Calculated properties

Within LAK on r2SCAN geometries, a Zn atom (neighbours O at 1.88, 1.97 and 2.04 Å; nearest metal Zn at 2.82 Å; 2.09 Å from the defect) at an O vacancy (charge +1; the missing O was bonded to 1 In, 1 Ga and 2 Zn; nearest metals Zn at 2.1 Å, Zn at 2.1 Å, In at 2.5 Å, Ga at 2.9 Å and Ga at 3.2 Å) in amorphous In-Ga-Zn-O (In:Ga:Zn = 3:1:2) (remark: not checked against measurements; a learned potential made the glass; it may ionize in a larger cell; the isotropic part lacks core polarization; this form is never the stable one in HSE06) is found to have an isotropic ⁶⁷Zn hyperfine coupling of 161 MHz, a principal ⁶⁷Zn hyperfine value (smallest in size) of 153 MHz, a principal ⁶⁷Zn hyperfine value (middle in size) of 154 MHz and a principal ⁶⁷Zn hyperfine value (largest in size) of 176 MHz.
the gas-phase dissociation nPrNH2 → CH3CH2CH2NH + H (parent molecule: propylamine) was studied in CCSD(T)//ωB97X-D3(BJ) (remark: not checked against measurements), where its bond dissociation energy at 0 K equals 4.20 eV.
substitutional Cl at the O site in a-InGaZnO with In:Ga:Zn = 5:1:6 (charge +1, as a chloride ion, with Cl bonded to In at 2.53 Å, In at 2.78 Å, In at 2.79 Å, In at 2.89 Å, In at 2.94 Å) was studied in r²SCAN (remark: a learned potential made the glass), where its highest harmonic wavenumber of the defect's atoms, with the host held equals 285 cm-1 and its Bader charge of that Cl equals -0.69 e.
an O vacancy near the interface of orthorhombic Hf0.5Zr0.5O2(100) on amorphous SiO2 (1.8 Å into the amorphous SiO2 from interface 1, total charge 0, reaction: Si-Si + H2 → Si-H + H-Si) was studied in RPBE (remark: one path at one site in one model; the products have a lower arrangement; not checked against measurements), where its reverse barrier equals 1.82 eV and its reaction energy (final less initial state) equals 0.62 eV.